amorphous GaZnO_x (Ga/Zn = 1/5), O atom (bonded to 4 Zn; 3.72 Å from the defect) at an O vacancy (charge +2; the missing O was bonded to 4 Zn; nearest metals Zn at 2.1 Å, Zn at 2.4 Å, Zn at 2.5 Å, Zn at 2.5 Å and Zn at 3.0 Å); HSE06 on r2SCAN geometries (remark: such values missed their lab check; a learned potential made the glass); ¹⁷O quadrupole coupling constant (C_Q): -1.66 MHz
amorphous phase of In-Ga-Zn-O with 1:3:2 cation stoichiometry, O atom (bonded to 2 Ga and 1 Zn; 3.87 Å from the defect) at an O vacancy (charge 0; the missing O was bonded to 2 Ga and 1 Zn; nearest metals Ga at 1.5 Å, Ga at 1.6 Å, Zn at 1.9 Å, Ga at 3.5 Å and Zn at 3.5 Å); HSE06 on r2SCAN geometries (remark: such values missed their lab check; a learned potential made the glass); ¹⁷O quadrupole coupling constant (C_Q): 5.88 MHz
amorphous In-Ga-Zn oxide (In:Ga:Zn = 1:2:1), O atom (bonded to 1 In, 1 Ga and 1 Zn; 3.75 Å from the defect) at interstitial H (charge -1; as H on metal; nearest metals Zn at 1.6 Å, Ga at 1.9 Å, Ga at 3.0 Å, Ga at 3.1 Å and Ga at 3.2 Å); LAK on r2SCAN geometries (remark: such values missed their lab check; a learned potential made the glass; usually not the lowest form at this charge); ¹⁷O quadrupole coupling constant (C_Q): 5.77 MHz
amorphous In2O3, O atom (bonded to 4 In; 2.47 Å from the defect) at interstitial H (charge -1; as H on metal; nearest metals In at 1.7 Å, In at 2.2 Å, In at 2.6 Å, In at 2.8 Å and In at 2.9 Å); LAK on r2SCAN geometries (remark: such values missed their lab check; a learned potential made the glass; usually not the lowest form at this charge); ¹⁷O quadrupole coupling constant (C_Q): 1.17 MHz
amorphous InGaO_x (In/Ga = 1/1), O atom (bonded to 1 In and 2 Ga; 3.43 Å from the defect) at an O vacancy (charge +2; the missing O was bonded to 1 In and 2 Ga; nearest metals Ga at 1.7 Å, Ga at 1.8 Å, In at 2.1 Å, Ga at 2.9 Å and Ga at 3.2 Å); HSE06 on r2SCAN geometries (remark: such values missed their lab check; a learned potential made the glass; includes a lasting rearrangement of the glass); ¹⁷O quadrupole coupling constant (C_Q): 6.16 MHz
amorphous InZnO_x (In/Zn = 2/1), O atom (bonded to 2 In and 1 Zn; 2.91 Å from the defect) at an O vacancy (charge 0; the missing O was bonded to 3 In and 1 Zn; nearest metals Zn at 1.8 Å, In at 1.8 Å, In at 2.5 Å, In at 2.7 Å and Zn at 3.8 Å); LAK on r2SCAN geometries (remark: such values missed their lab check; a learned potential made the glass); ¹⁷O quadrupole coupling constant (C_Q): 5.11 MHz
amorphous InGaO_x (In/Ga = 1/5), O atom (bonded to 1 In and 2 Ga; 3.42 Å from the defect) at interstitial H (charge -1; as H on metal; nearest metals Ga at 1.5 Å, In at 2.3 Å, Ga at 2.3 Å, Ga at 3.5 Å and Ga at 3.5 Å); HSE06 on r2SCAN geometries (remark: such values missed their lab check; a learned potential made the glass; usually not the lowest form at this charge; includes a lasting rearrangement of the glass); ¹⁷O quadrupole coupling constant (C_Q): 5.53 MHz
amorphous GaZnO_x (Ga/Zn = 2/1), O atom (bonded to 3 Ga; 2.65 Å from the defect) at an O vacancy holding two H (charge +2; as one H on metal and a hydroxyl; the missing O was bonded to 2 Ga and 1 Zn; nearest metals Zn at 1.7 Å, Ga at 1.8 Å, Ga at 3.1 Å, Ga at 3.3 Å and Ga at 3.3 Å); r²SCAN (remark: such values missed their lab check; a learned potential made the glass; includes a lasting rearrangement of the glass); ¹⁷O quadrupole coupling constant (C_Q): 5.37 MHz; η (EFG): 0.34
amorphous phase of In-Ga-Zn-O with 1:1:2 cation stoichiometry, O atom (bonded to 1 In, 1 Ga and 1 Zn; 2.98 Å from the defect) at interstitial H (charge -1; as H on metal; nearest metals Zn at 1.7 Å, In at 2.0 Å, In at 2.8 Å, Zn at 3.1 Å and Ga at 3.4 Å); HSE06 on r2SCAN geometries (remark: such values missed their lab check; a learned potential made the glass; usually not the lowest form at this charge); ¹⁷O quadrupole coupling constant (C_Q): 5.65 MHz
amorphous InGaO_x (In/Ga = 2/1), O atom (bonded to 3 In; 2.76 Å from the defect) at two interstitial H from a split H2 (charge 0; as one H on metal and a hydroxyl; the metals nearest to either H are In at 1.8 Å, Ga at 2.6 Å, In at 2.7 Å, In at 2.7 Å and In at 2.8 Å); LAK on r2SCAN geometries (remark: such values missed their lab check; a learned potential made the glass); ¹⁷O quadrupole coupling constant (C_Q): 4.62 MHz
amorphous GaZnO_x (Ga/Zn = 5/1), O atom (bonded to 3 Ga; 3.12 Å from the defect) at interstitial H (charge +1; as a hydroxyl; nearest metals Ga at 2.3 Å, Ga at 2.4 Å, Ga at 2.7 Å, Ga at 2.9 Å and Ga at 3.0 Å); r²SCAN (remark: such values missed their lab check; a learned potential made the glass); ¹⁷O quadrupole coupling constant (C_Q): 4.78 MHz; η (EFG): 0.58
amorphous InZnO_x (In/Zn = 1/2), O atom (bonded to 1 In and 3 Zn; 3.79 Å from the defect) at interstitial H (charge -1; as H on metal; nearest metals In at 1.8 Å, Zn at 1.9 Å, Zn at 2.1 Å, In at 2.9 Å and In at 2.9 Å); HSE06 on r2SCAN geometries (remark: such values missed their lab check; a learned potential made the glass; usually not the lowest form at this charge); ¹⁷O quadrupole coupling constant (C_Q): -2.98 MHz